First-principles data

## Rb2SrPbCl6 [P21/c]
r2SCAN+rVV10 shifted to the HSE06 gap results
onset of direct absorption at 1 per μm: 5.49 eV
computed onset above band gap: 0.09 eV
onset of direct absorption at 10 per μm: 5.60 eV
direct absorption at 589 nm: 0.00 per μm
efficiency of an ideal solar cell 0.5 μm thick by direct absorption: 0.0 %

## YSc3O [P21/c]
r2SCAN results
elastic constant (C46): -2.4 GPa

## Ga3IrTa2 [P6_3/mmc]
r2SCAN results
formation energy: -0.41 eV/atom

## AgLa2Ni4Sn3 [P-4m2]
r2SCAN results
density: 8.11 g/cm³

## MgZr2In2 [P4/mbm]
r2SCAN results
mean interband ε2 from 800 to 2500 nm: 37

## KMg4AsP2 [P4/mmm]
HSE06 results
computed least direct gap: 2.11 eV
computed band gap with spin-orbit coupling: 1.70 eV

## CuSe3ThTl [Cmcm]
r2SCAN with spin–orbit coupling results
valence spin splitting: 0.00 meV
valence spin splitting coefficient α: 0.00 eV Å
conduction spin splitting: 0.00 meV
conduction spin splitting coefficient α: 0.00 eV Å

## CuLa2 [I4/mmm]
r2SCAN results
interband ε2 (3 eV): 8.8
interband ε2 (5 eV): 5.7

## K3Mn2O8 [C2/m]
HSE06 results
computed least direct gap: 0.33 eV

## Mg4PdRh [P4/mmm]
r2SCAN results
interband ε2 (3 eV): 11
interband ε2 (5 eV): 4.0

## Ti2NiAs [P21/m]
r2SCAN results
interband ε2 (0.5 eV): 64
interband ε2 (0.75 eV): 52
interband ε2 (1 eV): 28
interband ε2 (1.25 eV): 20
interband ε2 (1.5 eV): 22
interband ε2 (2 eV): 20

## L12 uranium trialuminide
r2SCAN results
electrons per atom (filled shells, U 6d): 3.5
band centre from the Fermi level (filled shells, U 6d): -2.58 eV
electrons per atom (filled shells, U 5f): 2.9
band centre from the Fermi level (filled shells, U 5f): -0.61 eV
electrons per atom (filled shells, Al 3p): 1.8
band centre from the Fermi level (filled shells, Al 3p): -2.71 eV

## AlSiTi6 [P-6m2]
r2SCAN results
volume: 16.0 Å³/atom

## Rh5V4 [I4/mmm]
r2SCAN results
formation energy: -0.36 eV/atom

## Ag2Sc2HfS6 [P-31m]
r2SCAN results
volume: 20.5 Å³/atom

## Ca2Pd3Si2 [C2/m]
r2SCAN results
elastic constant (C11): 115 GPa
elastic constant (C12): 52.0 GPa
elastic constant (C13): 30.2 GPa
elastic constant (C22): 127 GPa
elastic constant (C23): 56.6 GPa
elastic constant (C33): 155 GPa